{"compound": "CaRh2Ge2", "space_group": "I4/mmm, tetragonal", "method": "LAK", "remark": "not checked against measurements", "specific Sharvin conductance, (001) plane [×10¹⁵ S/m²]": 0.487, "specific Sharvin conductance, (100) plane [×10¹⁵ S/m²]": 0.368, "specific Sharvin conductance, (110) plane [×10¹⁵ S/m²]": 0.368, "specific Sharvin conductance, (101) plane [×10¹⁵ S/m²]": 0.392, "specific Sharvin conductance, (111) plane [×10¹⁵ S/m²]": 0.376, "average Sharvin conductance per unit area over all plane orientations [×10¹⁵ S/m²]": 0.408}
{"compound": "Ca2MgPt2", "space_group": "Immm, orthorhombic", "method": "LAK", "remark": "not checked against measurements", "specific Sharvin conductance, (001) plane [×10¹⁵ S/m²]": 0.384, "specific Sharvin conductance, (100) plane [×10¹⁵ S/m²]": 0.522, "specific Sharvin conductance, (010) plane [×10¹⁵ S/m²]": 0.553, "specific Sharvin conductance, (110) plane [×10¹⁵ S/m²]": 0.546, "specific Sharvin conductance, (101) plane [×10¹⁵ S/m²]": 0.526, "specific Sharvin conductance, (011) plane [×10¹⁵ S/m²]": 0.521}
{"compound": "FeAl6", "space_group": "Cmcm, orthorhombic", "system": "r2SCAN structure, axes b < a < c", "method": "r2SCAN", "specific Sharvin conductance, (111) plane [×10¹⁵ S/m²]": 0.345}
{"compound": "Pd3B", "space_group": "Pnma, orthorhombic", "system": "r2SCAN structure, axes c < a < b", "method": "r²SCAN with spin–orbit coupling", "specific Sharvin conductance, (111) plane [×10¹⁵ S/m²]": 0.558}
{"compound": "Li2PdAl", "space_group": "F-43m, cubic", "method": "r²SCAN with spin–orbit coupling", "remark": "not checked against measurements", "specific Sharvin conductance, (001) plane [×10¹⁵ S/m²]": 0.931, "specific Sharvin conductance, (110) plane [×10¹⁵ S/m²]": 0.883, "specific Sharvin conductance, (111) plane [×10¹⁵ S/m²]": 0.903, "average Sharvin conductance per unit area over all plane orientations [×10¹⁵ S/m²]": 0.904}
{"compound": "D022-TiGa3", "space_group": "I4/mmm", "method": "HSE06", "remark": "not checked against measurements", "specific Sharvin conductance, (001) plane [×10¹⁵ S/m²]": 0.491, "specific Sharvin conductance, (100) plane [×10¹⁵ S/m²]": 0.540, "specific Sharvin conductance, (110) plane [×10¹⁵ S/m²]": 0.498, "specific Sharvin conductance, (101) plane [×10¹⁵ S/m²]": 0.543, "specific Sharvin conductance, (111) plane [×10¹⁵ S/m²]": 0.501, "average Sharvin conductance per unit area over all plane orientations [×10¹⁵ S/m²]": 0.519}
{"compound": "La2Zn17", "space_group": "R-3m, rhombohedral", "system": "r2SCAN structure", "method": "HSE06", "specific Sharvin conductance, (0001) plane [×10¹⁵ S/m²]": 0.355, "specific Sharvin conductance, (10-10) plane [×10¹⁵ S/m²]": 0.341, "specific Sharvin conductance, (11-20) plane [×10¹⁵ S/m²]": 0.335, "specific Sharvin conductance, (10-11) plane [×10¹⁵ S/m²]": 0.344}
{"compound": "YIr4B4", "space_group": "P4_2/n, tetragonal", "system": "r2SCAN structure", "method": "HSE06", "specific Sharvin conductance, (001) plane [×10¹⁵ S/m²]": 0.364, "specific Sharvin conductance, (100) plane [×10¹⁵ S/m²]": 0.142, "specific Sharvin conductance, (110) plane [×10¹⁵ S/m²]": 0.146, "specific Sharvin conductance, (101) plane [×10¹⁵ S/m²]": 0.331, "specific Sharvin conductance, (111) plane [×10¹⁵ S/m²]": 0.306}